Computed values

At the DFT-PBEsol level, the (11$\bar{2}$0) facet of GaInNAs [P3m1] (3.8 Å film) shows a mean distance to the nearest neighbour of 2.030 Å, a distance between the film's outermost nuclei of 2.957 Å and a shortest distance between two atoms of 1.831 Å.
According to DFT-PBE, the (11$\bar{2}$0) facet of GaInAsP [P3m1] (4.1 Å film) has an electron affinity of 3.65 eV.
At the DFT-PBEsol level, In-site Hg in LiInO [P4/mmm] (1 in 8) shows a lattice constant a of 2.963 Å, a lattice constant c of 4.534 Å, a mean distance from the doped site to its 2 nearest neighbours of 2.535 Å and a change in volume per atom of 0.300 %.
According to DFT-r2SCAN, P substituting for N (site 6 of 6) in InGaN2 [Cm] (1 in 18) has a lattice constant a of 12.47 Å, a lattice constant b of 3.401 Å, a lattice constant c of 8.105 Å, a mean distance from the doped site to its 4 nearest neighbours of 2.321 Å and a change in volume per atom of 3.345 %.